First-principles data

Formula	Symmetry	Case	Theory	Remark	Result
CaYCuTeSe2	Cmcm	Se vacancy defect	HSE06	further charges may be stable	transition level above valence band (+2/+1) 0.56 eV; transition level below conduction band (+2/+1) 0.91 eV; transition level above valence band (+1/0) 0.70 eV; transition level below conduction band (+1/0) 0.77 eV
antifluorite K2PtCl6	Fm-3m	Sr at the K position	r²SCAN+rVV10 with HSE06 band edges	further charges may be stable	transition level above valence band (+1/0) 2.15 eV; transition level below conduction band (+1/0) 0.92 eV